Computed values

formula & symmetry & case & method & remark & result & observed \\
\hline
GeTiO3 & I4/m & - & r²SCAN & - & hole effective mass (harmonic mean over directions) 1.059 m₀ & - \\
C$_{3}$H$_{3}$N$_{7}$S$_{3}$ & #2 & at 4.5 GPa & r2SCAN+D3(BJ) & - & hole effective mass (harmonic mean over directions) 1.800 m₀ & - \\
PbMnWO$_{6}$ & #149 & - & BEEF-vdW & - & hole effective mass (harmonic mean over directions) 0.637 m₀; largest local magnetic moment (spin contribution) 2.774 μB & - \\
LaCrO3 & R-3c & -3% biaxial strain in the (10-10) plane & GGA-PBEsol & doubtful & hole effective mass (harmonic mean over directions) 5.409 m₀ & - \\
β-tin selenide & - & ε$_{biax}$ = -1.5% in the (001) plane & r²SCAN & doubtful: the gap is so narrow that the bands may be inverted & hole effective mass (harmonic mean over directions) 0.097 m₀ & unstrained SnSe (orthorhombic, distorted NaCl, Pnma): hole mass = 0.15 m_e \\
C₁₂H₈AgN₅O₃ & C2, monoclinic & - & rVV10 & - & hole effective mass (harmonic mean over directions) 3.625 m₀ & - \\
strontium trisulfide (SrS$_{3}$) & #41 & (001) in-plane biaxial strain of +2.4%, no out-of-plane cell relaxation & r²SCAN & - & hole effective mass (harmonic mean over directions) 0.775 m₀; elastic strain energy 6.556 meV atom⁻¹; average in-plane stress (σ$_{xx}$ + σ$_{yy}$)/2 (tensile > 0) 1.770 GPa & - \\
C$_{8}$H$_{6}$N$_{2}$O$_{2}$S$_{4}$ & #2 & at 0.5 GPa & optB86b-vdW & - & hole effective mass (harmonic mean over directions) 0.826 m₀ & - \\